## AISe (AgInSe2) (space group #166), geometry optimized at the r²SCAN level
r2SCAN + SOC + Boltzmann transport with a constant mean free path results
remark: not checked against measurements; it has a gap, or nearly one, in some functional, so may be no metal; the lattice has imaginary phonons at 295 K in one or more functionals
transverse orbital magnetoresistance Δρ/ρ (averaged over three axes, with field times mean free path at 100 T nm): 4.4 %
transverse orbital magnetoresistance Δρ/ρ (averaged over three axes, with field times mean free path at 1000 T nm): 230 %
longitudinal orbital magnetoresistance Δρ/ρ (averaged over three axes, with field times mean free path at 100 T nm): 2.1 %
longitudinal orbital magnetoresistance Δρ/ρ (averaged over three axes, with field times mean free path at 1000 T nm): 44 %

## Ba3Cd2As4 (space group #12), crystal structure from r²SCAN, cell edges b, c, a in order of increasing length
LAK + Boltzmann transport with a constant mean free path results
remark: not checked against measurements; without dispersion, so weakly bound layers or chains may lie too far apart; its Fermi surface is small, so slight doping could change this greatly; it has a gap, or nearly one, in some functional, so may be no metal
transverse orbital magnetoresistance Δρ/ρ (averaged over three axes, with field times mean free path at 100 T nm): 4.8 %
transverse orbital magnetoresistance Δρ/ρ (averaged over three axes, with field times mean free path at 1000 T nm): 180 %
longitudinal orbital magnetoresistance Δρ/ρ (averaged over three axes, with field times mean free path at 100 T nm): 1.5 %
longitudinal orbital magnetoresistance Δρ/ρ (averaged over three axes, with field times mean free path at 1000 T nm): 9.5 %

## SrNi4Sn2 (space group I4/mcm), r2SCAN structure
PBEsol + Boltzmann transport with a constant mean free path results
remark: not checked against measurements
transverse orbital magnetoresistance Δρ/ρ (averaged over three axes, with field times mean free path at 100 T nm): 3.7 %
transverse orbital magnetoresistance Δρ/ρ (averaged over three axes, with field times mean free path at 1000 T nm): 59 %
longitudinal orbital magnetoresistance Δρ/ρ (averaged over three axes, with field times mean free path at 100 T nm): 1.8 %
longitudinal orbital magnetoresistance Δρ/ρ (averaged over three axes, with field times mean free path at 1000 T nm): 26 %

## BaPd2P4 (space group #139), geometry optimized at the r²SCAN level
r2SCAN + Boltzmann transport with a constant mean free path results
remark: not checked against measurements
transverse orbital magnetoresistance Δρ/ρ (averaged over three axes, with field times mean free path at 100 T nm): 3.1 %
transverse orbital magnetoresistance Δρ/ρ (averaged over three axes, with field times mean free path at 1000 T nm): 88 %
longitudinal orbital magnetoresistance Δρ/ρ (averaged over three axes, with field times mean free path at 100 T nm): 0.93 %
longitudinal orbital magnetoresistance Δρ/ρ (averaged over three axes, with field times mean free path at 1000 T nm): 20 %

## delta-elemental gallium, geometry optimized at the r²SCAN level
r2SCAN + SOC + Boltzmann transport with a constant mean free path results
remark: not checked against measurements
transverse orbital magnetoresistance Δρ/ρ (averaged over three axes, with field times mean free path at 100 T nm): 10 %
transverse orbital magnetoresistance Δρ/ρ (averaged over three axes, with field times mean free path at 1000 T nm): 140 %
longitudinal orbital magnetoresistance Δρ/ρ (averaged over three axes, with field times mean free path at 100 T nm): 5.9 %
longitudinal orbital magnetoresistance Δρ/ρ (averaged over three axes, with field times mean free path at 1000 T nm): 58 %

## CaIn2 (space group P63/mmc), r2SCAN structure
HSE06 + Boltzmann transport with a constant mean free path results
remark: not checked against measurements
transverse orbital magnetoresistance Δρ/ρ (averaged over three axes, with field times mean free path at 100 T nm): 1.7 %
transverse orbital magnetoresistance Δρ/ρ (averaged over three axes, with field times mean free path at 1000 T nm): 91 %
longitudinal orbital magnetoresistance Δρ/ρ (averaged over three axes, with field times mean free path at 100 T nm): 0.28 %
longitudinal orbital magnetoresistance Δρ/ρ (averaged over three axes, with field times mean free path at 1000 T nm): 5.1 %

## Hf6NiSb2 (space group #189), geometry optimized at the r²SCAN level
r2SCAN + SOC + Boltzmann transport with a constant mean free path results
remark: not checked against measurements
transverse orbital magnetoresistance Δρ/ρ (averaged over three axes, with field times mean free path at 100 T nm): 1.0 %
transverse orbital magnetoresistance Δρ/ρ (averaged over three axes, with field times mean free path at 1000 T nm): 37 %
longitudinal orbital magnetoresistance Δρ/ρ (averaged over three axes, with field times mean free path at 100 T nm): 0.54 %
longitudinal orbital magnetoresistance Δρ/ρ (averaged over three axes, with field times mean free path at 1000 T nm): 21 %

## D022 HfGa3, geometry optimized at the r²SCAN level
LAK + Boltzmann transport with a constant mean free path results
remark: not checked against measurements
transverse orbital magnetoresistance Δρ/ρ (averaged over three axes, with field times mean free path at 100 T nm): 0.61 %
transverse orbital magnetoresistance Δρ/ρ (averaged over three axes, with field times mean free path at 1000 T nm): 25 %
longitudinal orbital magnetoresistance Δρ/ρ (averaged over three axes, with field times mean free path at 100 T nm): 0.29 %
longitudinal orbital magnetoresistance Δρ/ρ (averaged over three axes, with field times mean free path at 1000 T nm): 9.8 %

## D024 TiPd3 (space group #194), geometry optimized at the r²SCAN level
HSE06 + Boltzmann transport with a constant mean free path results
remark: not checked against measurements
transverse orbital magnetoresistance Δρ/ρ (averaged over three axes, with field times mean free path at 100 T nm): 0.58 %
transverse orbital magnetoresistance Δρ/ρ (averaged over three axes, with field times mean free path at 1000 T nm): 31 %
longitudinal orbital magnetoresistance Δρ/ρ (averaged over three axes, with field times mean free path at 100 T nm): 0.12 %
longitudinal orbital magnetoresistance Δρ/ρ (averaged over three axes, with field times mean free path at 1000 T nm): 4.8 %

## MgNiGe (space group #62), r2SCAN-optimized geometry with lattice parameters b < a < c
LAK + Boltzmann transport with a constant mean free path results
remark: not checked against measurements
transverse orbital magnetoresistance Δρ/ρ (averaged over three axes, with field times mean free path at 100 T nm): 1.8 %
transverse orbital magnetoresistance Δρ/ρ (averaged over three axes, with field times mean free path at 1000 T nm): 40 %
longitudinal orbital magnetoresistance Δρ/ρ (averaged over three axes, with field times mean free path at 100 T nm): 0.95 %
longitudinal orbital magnetoresistance Δρ/ρ (averaged over three axes, with field times mean free path at 1000 T nm): 17 %

## Rh2Ga9 (space group #7), r2SCAN-optimized geometry with lattice parameters b < a < c
HSE06 + Boltzmann transport with a constant mean free path results
remark: not checked against measurements
transverse orbital magnetoresistance Δρ/ρ (averaged over three axes, with field times mean free path at 100 T nm): 3.0 %
transverse orbital magnetoresistance Δρ/ρ (averaged over three axes, with field times mean free path at 1000 T nm): 65 %
longitudinal orbital magnetoresistance Δρ/ρ (averaged over three axes, with field times mean free path at 100 T nm): 1.3 %
longitudinal orbital magnetoresistance Δρ/ρ (averaged over three axes, with field times mean free path at 1000 T nm): 24 %

## yttrium dodecaboride (YB12) (space group #225), geometry optimized at the r²SCAN level
PBEsol + Boltzmann transport with a constant mean free path results
remark: not checked against measurements
transverse orbital magnetoresistance Δρ/ρ (averaged over three axes, with field times mean free path at 100 T nm): 0.33 %
transverse orbital magnetoresistance Δρ/ρ (averaged over three axes, with field times mean free path at 1000 T nm): 15 %
longitudinal orbital magnetoresistance Δρ/ρ (averaged over three axes, with field times mean free path at 100 T nm): 0.16 %
longitudinal orbital magnetoresistance Δρ/ρ (averaged over three axes, with field times mean free path at 1000 T nm): 5.3 %

## Lu3Pd2Ga9 (space group #71), r2SCAN-optimized geometry with lattice parameters a < b < c
r2SCAN + SOC + Boltzmann transport with a constant mean free path results
remark: not checked against measurements
transverse orbital magnetoresistance Δρ/ρ (averaged over three axes, with field times mean free path at 100 T nm): 3.4 %
transverse orbital magnetoresistance Δρ/ρ (averaged over three axes, with field times mean free path at 1000 T nm): 81 %
longitudinal orbital magnetoresistance Δρ/ρ (averaged over three axes, with field times mean free path at 100 T nm): 1.3 %
longitudinal orbital magnetoresistance Δρ/ρ (averaged over three axes, with field times mean free path at 1000 T nm): 18 %

## B2 ScCu (space group #221), geometry optimized at the r²SCAN level
PBEsol + Boltzmann transport with a constant mean free path results
remark: not checked against measurements
transverse orbital magnetoresistance Δρ/ρ (averaged over three axes, with field times mean free path at 100 T nm): 0.66 %
transverse orbital magnetoresistance Δρ/ρ (averaged over three axes, with field times mean free path at 1000 T nm): 18 %
longitudinal orbital magnetoresistance Δρ/ρ (averaged over three axes, with field times mean free path at 100 T nm): 0.26 %
longitudinal orbital magnetoresistance Δρ/ρ (averaged over three axes, with field times mean free path at 1000 T nm): 5.1 %

## B2 YCd, geometry optimized at the r²SCAN level
r2SCAN + SOC + Boltzmann transport with a constant mean free path results
remark: not checked against measurements
transverse orbital magnetoresistance Δρ/ρ (averaged over three axes, with field times mean free path at 100 T nm): 1.2 %
transverse orbital magnetoresistance Δρ/ρ (averaged over three axes, with field times mean free path at 1000 T nm): 24 %
longitudinal orbital magnetoresistance Δρ/ρ (averaged over three axes, with field times mean free path at 100 T nm): 0.22 %
longitudinal orbital magnetoresistance Δρ/ρ (averaged over three axes, with field times mean free path at 1000 T nm): 5.9 %

## Zr2Be17 (space group #166), geometry optimized at the r²SCAN level
r2SCAN + SOC + Boltzmann transport with a constant mean free path results
remark: not checked against measurements
transverse orbital magnetoresistance Δρ/ρ (averaged over three axes, with field times mean free path at 100 T nm): 3.3 %
transverse orbital magnetoresistance Δρ/ρ (averaged over three axes, with field times mean free path at 1000 T nm): 67 %
longitudinal orbital magnetoresistance Δρ/ρ (averaged over three axes, with field times mean free path at 100 T nm): 1.9 %
longitudinal orbital magnetoresistance Δρ/ρ (averaged over three axes, with field times mean free path at 1000 T nm): 30 %